Calculated properties

r2SCAN+rVV10 predicts that the reaction [C2H5S]* + Ru(EtCp)2 → EtCp* + [C2H5S]Ru(EtCp) (Ru(EtCp)2 = bis(ethylcyclopentadienyl)ruthenium) at a full inhibitor layer of ethanethiol (bound by EtSH → C2H5S* + ½ H2; 5.0 per nm²), less one molecule per cell, on clean TiN(100) surface (1.78 nm² of surface per supercell) (remark: not checked against measurements) has an energy of the separated products relative to the separated reactants of 2.72 eV.
ωB97M-V//r2SCAN+rVV10 gives the reaction Ge-H* + B2H6 → Ge-B2H5* + H2 on Si0.5Ge0.5(100)(2×1) at 1 ML H coverage (one H on each dimer atom) (1.22 nm² of surface per supercell) (remark: not checked against measurements; one random arrangement of the alloy; other bonds change too) an energy of the adsorbed products relative to the separated reactants of -0.02 eV, an energy of the separated products relative to the separated reactants of 0.04 eV and a reaction energy for desorption of the gaseous product of 0.06 eV.
HSE06-D3(BJ)//r2SCAN+rVV10 predicts that the reaction RuCp2 → C10H9Ru* + H* (by C-H scission, and then H2O leaves to the gas, taking the surface's OH with it; RuCp2 = bis(cyclopentadienyl)ruthenium) on a-MoO3 surface (4.1 OH nm⁻²) representing the native oxide of molybdenum (1.46 nm² of surface per supercell) (remark: not checked against measurements; a structure isn't fully relaxed; its electronic state is in doubt; one patch of a glass that a learned potential made) has an energy of the separated products relative to the separated reactants of 0.04 eV.
ωB97M-V//r2SCAN+rVV10 predicts that the reaction MoH(MeCp)(CO)(NO)* + H2 → MoH2(CO)(NO)* + MeCpH on Si(100)-(2×1), with one H on each dimer atom, carrying the product of Mo(MeCp)(CO)2(NO) → Mo(MeCp)(CO)(NO)* + CO (1.18 nm² cell) (remark: not checked against measurements) has an energy of the separated products relative to the separated reactants of 3.16 eV and a reaction energy between isolated reactants and isolated products, surface annealed of 2.30 eV.
rev-vdW-DF2//r2SCAN+rVV10 gives the reaction RuCpEt(CO)2 → Ru(C5H5)Et(CO)* + CO (RuCpEt(CO)2 = dicarbonyl(cyclopentadienyl)(ethyl)ruthenium) at a full inhibitor layer of acetic acid (bound by AcOH + OH* → C2H3O2* + H2O; 3.4 per nm²), less one molecule per cell, on amorphous SiO2 surface bearing 4.1 OH groups per nm² (1.45 nm² of surface per supercell) (remark: not checked against measurements; one patch of a glass that a learned potential made; the slab has a lower form) an energy of the adsorbed products relative to the separated reactants of 1.51 eV.
HSE06-D3(BJ)//r2SCAN+rVV10 predicts that the reaction O-H* + HfCp(OMe)3 → O-Hf(OMe)3* + CpH (HfCp(OMe)3 = (cyclopentadienyl)trimethoxohafnium) at a full inhibitor layer of aniline (bound by aniline + OH* → C6H6N* + H2O; 4.2 per nm²), less one molecule per cell, on amorphous HfO2 surface bearing 6.7 OH groups per nm² (1.19 nm² of surface per supercell) (remark: not checked against measurements; one patch of a glass that a learned potential made) has an energy of the adsorbed products relative to the separated reactants of -0.56 eV and an energy of the separated products relative to the separated reactants of -0.55 eV.
rev-vdW-DF2//r2SCAN+rVV10 gives the reaction Ru(tmm)(CO)3 → Ru(tmm)(CO)2* + CO* (Ru(tmm)(CO)3 = tricarbonyl(trimethylenemethane)ruthenium) at a full inhibitor layer of (dimethylamino)trimethylsilane (bound by SiMe3(NMe2) → SiC3H9* + C2H6N*; 1.2 per nm²), less one molecule per cell, on (110)-oriented W with a (2×1) superstructure of O in threefold hollows (one O per two surface W atoms) (1.70 nm² of surface per supercell) (remark: not checked against measurements; other bonds change too) an energy of the adsorbed products relative to the separated reactants of -0.40 eV.
RPBE//r2SCAN+rVV10 predicts that the reaction Mo(PhEt)2 → MoC8H10* + C8H10* (Mo(PhEt)2 = bis(ethylbenzene)molybdenum) on bare copper(111) (1.48 nm² of surface per supercell) (remark: not checked against measurements; a structure isn't fully relaxed) has a ΔE_rxn (separated reactants → adsorbed products, surface annealed) of 1.04 eV.
rev-vdW-DF2//r2SCAN+rVV10 predicts that the reaction [C6H5S]* + Hf(NMe2)4 → NMe2* + [C6H5S]Hf(NMe2)3* (Hf(NMe2)4 = tetrakis(dimethylamido)hafnium) at a full inhibitor layer of benzenethiol (bound by PhSH → C6H5S* + ½ H2; 1.9 per nm²) on bare ruthenium(0001) (1.57 nm² of surface per supercell) (remark: not checked against measurements) has an energy of the adsorbed products relative to the separated reactants of 0.13 eV.
HSE06-D3(BJ)//r2SCAN+rVV10 gives the reaction MoCl5 → MoCl4(Cl)* + Cl* (in which the surface's Si-Cl bond parts, with what it took from the surface in brackets) on β-Si3N4(0001) with Cl and NH coverages of 6.0 and 6.0 nm⁻² (1.50 nm² of surface per supercell) (remark: not checked against measurements) an energy of the adsorbed products relative to the separated reactants of -0.49 eV.
HSE06-D3(BJ)//r2SCAN+rVV10 predicts that the reaction [C6H6N]* + Ru(tmm)(CO)3 → [C6H6N]Ru(tmm)(CO)2* + CO (Ru(tmm)(CO)3 = tricarbonyl(trimethylenemethane)ruthenium) at a full inhibitor layer of aniline (bound by aniline → C6H6N* + H*; 2.7 per nm²), less one molecule per cell, on bare amorphous Al2O3 (1.11 nm² cell) (remark: not checked against measurements; one patch of a glass that a learned potential made) has an energy of the adsorbed products relative to the separated reactants of 0.70 eV and an energy of the separated products relative to the separated reactants of 1.12 eV.
rev-vdW-DF2//r2SCAN+rVV10 predicts that the reaction MoF6 → MoF6* (between the inhibitors) at a full inhibitor layer of trimethoxy(propyl)silane (bound by Si(nPr)(OMe)3 → SiC5H13O2* + CH2O* + ½ H2; 2.0 per nm²) on bare molybdenum(110) (1.54 nm² of surface per supercell) (remark: not checked against measurements; other bonds change too) has an energy of the adsorbed products relative to the separated reactants of -3.24 eV.
optB88-vdW//r2SCAN+rVV10 gives the reaction HfCp2Me2 → Hf(C5H5)2Me* + Me* (HfCp2Me2 = bis(cyclopentadienyl)dimethylhafnium) on wurtzite-type CoO(0001) surface with a bridging OH coverage of 5.7 nm⁻² (model of the native oxide of Co) (1.40 nm² of surface per supercell) (remark: not checked against measurements; this method nearly closes the oxide's gap) a ΔE_rxn (separated reactants → adsorbed products, surface annealed) of -1.69 eV.
optB88-vdW//r2SCAN+rVV10 gives the reaction aniline → NHPh* + H* (by N-H scission, on the surface's metal atoms) on bare cubic-phase TaN(100) with a distortion (1.54 nm² of surface per supercell) (remark: not checked against measurements; a structure isn't fully relaxed; its electronic state is in doubt; the ideal slab's distortion is peculiar to this cell) an energy of the adsorbed products relative to the separated reactants of -2.27 eV.
HSE06-D3(BJ)//r2SCAN+rVV10 predicts that the reaction Ru(cymene)(C6H7)* + H2 → RuH(C6H7)(cymene·H)* on Cu2O(100) with 5.6 bridging OH per nm² (a model of copper's native oxide), carrying the product of Ru(cymene)(chd) → C16H21Ru* + H* (by C-H scission, and then H2O leaves to the gas, taking the surface's OH with it) (1.43 nm² of surface per supercell) (remark: not checked against measurements; the precursor's own reaction is doubtful) has an energy of the adsorbed products relative to the separated reactants of 0.88 eV.
r2SCAN+rVV10 predicts that the reaction O-H* + Hf(NEtMe)4 → O-Hf(NEtMe)3* + HNEtMe (Hf(NEtMe)4 = tetrakis(ethylmethylamido)hafnium) on 4H-SiC(0001), with one OH on each top Si atom (1.80 nm² cell) (remark: not checked against measurements; on the hexagonally stacked one of this polytype's two terraces) has an energy of the separated products relative to the separated reactants of -1.43 eV and a reaction energy between isolated reactants and isolated products, surface annealed of -1.93 eV.